Computed values

formula & system & method & remark & isotropic ⁷³Ge hyperfine coupling a [MHz] & axial ⁷³Ge hyperfine coupling b (A∥ = a + 2b) [MHz] \\
\hline
zinc blende Si0.5Ge0.5 & interstitial germanium, an ordered alloy, charge +1, spin 1/2, about Cs symmetry, nucleus: Ge with 4 Si at 2.40 to 2.43 Å, 3.18 Å from the atom with the most spin, mean of 2 alike & DD-PBE0 on HSE06 geometries & this charge is never the stable one; the isotropic part lacks core polarization & -13.9 & -0.59 \\